First-principles data

[PET-OMat-S (machine-learned potential)] PbCdS2 (P3m1): atomic volume = 30.8 Å3/atom
[CHGNet 0.3.0 (machine-learned potential)] W2MoO9 (P-3m1), ε_[0001] = +0.8%, uniaxial: atomic volume = 14.4 Å3/atom